First-principles data

PET-OMAD-S (machine-learned potential) run on Cd3 Hg3 S2 Se2 Te2 (#8) finished: bulk modulus B = 48 GPa
DFT (PBEsol) run on Lu1 Sc1 Te1 (#129) finished: bulk modulus B = 76 GPa
PET-OMat-S (machine-learned potential) run on Se1 Te4 Zn5 (#119) finished: bulk modulus B = 45 GPa
MACE-MPA-0 (machine-learned potential) run on Ca1 La1 Pr1 Zn1 (#139) finished: bulk modulus B = 28 GPa
PET-OMat-S (machine-learned potential) run on As4 Ge1 Si1 Zn2 (#121) finished: bulk modulus B = 62 GPa
PET-OMAD-S (machine-learned potential) run on Ru1 V2 (#139) finished: bulk modulus B = 231 GPa
DFT (PBEsol) run on SrAgZn (P4/nmm) finished: bulk modulus B = 39 GPa
PET-MAD-S 1.6 (machine-learned potential) run on Al3 Ta4 (#191) finished: bulk modulus B = 175 GPa
DFT (PBEsol) run on Heusler LiPd2Ge (Fm-3m) finished: bulk modulus B = 142 GPa
DFT-LDA run on Al1 Au1 Zr1 (#216) finished: bulk modulus B = 137 GPa
SevenNet-l3i5 (machine-learned potential) run on YSc2GaC (P4/mmm) finished: bulk modulus B = 88 GPa
DFT (PBEsol) run on Au1 Cu1 La10 (#139) finished: bulk modulus B = 32 GPa